DFT results

single Ru adatom on Cu(100) covered by one pseudomorphic Zn layer / transition-state theory on r2SCAN+rVV10 (remark: not checked against measurements; a lower site may have been missed; the adatom is metastable, as it's lower once it enters or rearranges the surface; the adatom is partly embedded, or the surface buckles under it; probably depends on the cell's size; functionals disagree on its spin; the added element's arrangement is assumed; the prefactor is assumed, and may be tenfold off) / rate per path of exchange with a surface atom (25 °C) 270 s⁻¹ / rate per path of exchange with a surface atom (100 °C) 29000 s⁻¹ / rate per path of exchange with a surface atom (250 °C) 6.1e+06 s⁻¹ / rate per path of exchange with a surface atom (400 °C) 1.2e+08 s⁻¹